ScZnAlO4 (space group R3m), (11-20) surface, 4.8 Å film by DFT-PBE -> electron affinity (EA) 2.66 eV
wurtzite BP (space group P6_3mc), (10-10) surface plane, 16.5-Å-thick slab by PBE+D4 -> electron affinity (EA) 4.50 eV
3R-InCuO2, (11-20) surface plane, 10.1-Å-thick slab by DFT-PBE -> electron affinity (EA) 4.39 eV
rhombohedral Rb2O (space group R-3m), (10-11) surface plane, 14.6-Å-thick slab by DFT-PBE -> electron affinity (EA) 1.47 eV